compound	space group	system	theory	remark	result	experiment
GaSb-I	-	Si incorporated on the Ga sublattice, sublattice concentration 1/16	PET-OMat-S (machine-learned potential)	-	substitutional energy 0.98 eV	-
cinnabar (HgS)	P3221	Cl incorporated on the S sublattice, sublattice concentration 1/12	PBE+D3(BJ)	-	cell length a 4.151 Å; length of lattice vector c 9.564 Å; ⟨dNN⟩ (dopant site, 2-fold coordination) 2.674 Å; relative change in volume per atom 0.329 %	-
WGeSi	I4mm	(110) surface, 9.2 Å film	GGA-PBEsol	-	work function Φ 4.44 eV	-
ordered CdS0.25Se0.25Te0.5(11-20) surface	R3m	thickness t = 4.4 Å	HSE	-	calculated smallest direct gap 2.807 eV	-
CdSe	-	(110) film, about 8 Å thick	GGA-PBEsol	-	cell length a 3.985 Å; length of lattice vector b 5.636 Å; nearest-neighbor distance averaged over all atoms 2.650 Å; out-of-plane distance between the outermost atoms 6.193 Å	-
Ag2MgGeTeS3	Cc	-	PET-MAD-S 1.6+D3(BJ) (machine-learned potential)	-	formation enthalpy -0.58 eV/atom	-
CuPt-ordered In0.5Ga0.5Sb	-	-	PET-MAD-S 1.6+D3(BJ) (machine-learned potential)	-	formation enthalpy -0.19 eV/atom	-
Sb4Se5S	Pmn21	sheet, 2 layers	PBE+D3(BJ)	-	nearest-neighbor distance averaged over all atoms 2.641 Å; out-of-plane distance between the outermost atoms 11.35 Å; mean interlayer d-spacing 6.016 Å	-
BiNbC2	R3m	sheet, 1 layer	HSE06@PBE	-	calculated Eg 1.49 eV	-
AlIn5P5As	P1	-	GGA-PBE	-	volume 25.9 Å³/atom	-
Ge3Si2C3(11-20) surface	P3m1	thickness t = 8.2 Å	PW91	doubtful: it includes the strain energy of another functional's geometry	surface energy σ 0.76 J/m²	-
theta-Al2O3(100) surface	-	thickness t = 17.3 Å	HSE06@PBE	-	calculated Eg 6.10 eV	bulk Al2O3 (θ, C2/m): band gap 7.4 eV
ordered In0.6Ga0.4P0.6As0.4	Cm	-	PET-MAD-S 1.6 (machine-learned potential)	-	formation enthalpy -0.40 eV/atom	-
ZnAl2Se4	I-4	neutral Zn vacancy, 35-atom cell, from the pure elements	GGA-PBE	-	energy of formation 3.28 eV	-
monoclinic Na2CO3	-	-	MACE-MPA-0+D3(BJ) (machine-learned potential)	-	formation enthalpy -1.95 eV/atom	formation enthalpy -1130.7 kJ/mol (298.15 K)
WSnSe4	P-6m2	-	PBE+D3(BJ)	-	cell length a 3.495 Å; length of lattice vector c 12.67 Å	-